## BeCr2O4 (Pnma)
r2SCAN+U results
chromium 3d occupation number per atom: 4.1
occupied Cr 3d band centre relative to the VBM: -2.03 eV
oxygen 2p occupation number per atom: 5.0
occupied O 2p band centre relative to the VBM: -3.63 eV

## Ca3Ce2ZrP6 (C2/m)
DFT (r2SCAN) results
energy offset between the first and second valence bands: 0.00 eV

## triclinic RhBi2
r2SCAN+rVV10 results
real part of the relative permittivity at 633 nm: 3.5
imaginary part of the relative permittivity at 633 nm: 22

## MoSi (P213)
DFT (r2SCAN) results
molybdenum 4d density of states at the Fermi energy per eV per molybdenum atom: 1.04
silicon 3p density of states at the Fermi energy per eV per silicon atom: 0.11